{"compound": "AuPtCa₄", "space_group": "P4/mmm, tetragonal", "system": "(101) facet, 4.0 Å thick film", "method": "DFT-r2SCAN", "specific surface energy [J m⁻²]": 0.55}
{"compound": "B2 IrSc", "system": "(110) facet, 9.0 Å thick film", "method": "HISS", "remark": "doubtful: it includes the strain energy of another functional's geometry", "specific surface energy [J m⁻²]": 2.29}
{"compound": "AlPtSr₂", "space_group": "R3m, rhombohedral", "system": "(112̄0) facet, 6.5 Å thick film", "method": "optB88-vdW", "remark": "doubtful: it includes the strain energy of another functional's geometry", "specific surface energy [J m⁻²]": 0.73}
{"compound": "Sb2OS2", "space_group": "Cmc21", "system": "(100) surface, 5.8 Å film", "method": "DFT-PBEsol", "specific surface energy [J m⁻²]": 0.53}